DFT results

crystal & symmetry & method & highest polar longitudinal frequency [cm-1] \\
\hline
neodymium oxyselenide & No. 164 & r2SCAN & 534 \\
BaMoN3 & C2/m & r2SCAN & 950 \\
Ba5Ir2O9 & P321 & r2SCAN & 633 \\
CsTlO$_2$ & No. 166 & r2SCAN & 407 \\
FeSi-type osmium monosilicide & - & r2SCAN & 506 \\
BaMn(SeO$_4$)$_2$ & No. 148 & r2SCAN+U and HSE06 & 911 \\
KSr(CO3)F & P-6m2 & r2SCAN & 1519 \\
cobalt pyroborate & No. 2 & r2SCAN+U and HSE06 & 1545 \\
CsSmMnSe$_3$ & No. 63 & r2SCAN+rVV10 and HSE06 & 263 \\
Mg3V4(PO4)6 & P-1 & r2SCAN+U and HSE06 & 1267 \\
yttrium(III) nitride & No. 194 & r2SCAN & 619 \\
defect chalcopyrite ZnGa2Se4 & I-4 & r2SCAN & 273 \\
Sr$_2$In$_2$O$_5$ & No. 12 & r2SCAN & 606 \\
BaZr$_3$O$_4$F$_6$ & No. 225 & r2SCAN & 659 \\
AgMgInF$_6$ & No. 102 & r2SCAN & 549 \\
BaAl$_4$O$_7$ & No. 15 & r2SCAN & 1019 \\
InRuF$_6$ & No. 148 & r2SCAN and HSE06 & 624 \\
SrNiF$_4$ & No. 36 & r2SCAN+U and HSE06 & 535 \\
monoclinic BaBiO3 & C2/m & r2SCAN & 526 \\
Ca3N2 & C2/m & r2SCAN & 578 \\
barium tungsten oxide & No. 141 & r2SCAN & 913 \\
KNaPrNbO$_5$ & No. 129 & r2SCAN & 853 \\
europium(II) thiocyanate & No. 15 & r2SCAN and HSE06 & 2107 \\
Sr3SnSe4 & Pmm2 & r2SCAN and r2SCAN+rVV10 & 200 \\
α-BaCu$_2$S$_2$ & - & r2SCAN & 278 \\
ilmenite cadmium metatitanate & No. 148 & r2SCAN & 743 \\
orthorhombic disilver chromate & - & r2SCAN & 911 \\
InSe3 & P1 & r2SCAN and r2SCAN+rVV10 & 263 \\
tantalum(III) nitride & No. 109 & r2SCAN & 579 \\
beta-Mo$_8$O$_{23}$ & - & r2SCAN+U and PBEsol+U & 1011 \\
orthorhombic MgB$_{12}$C$_2$ & - & r2SCAN & 1241 \\
Y$_2$CoPtO$_6$ & No. 14 & r2SCAN+U and HSE06 & 680 \\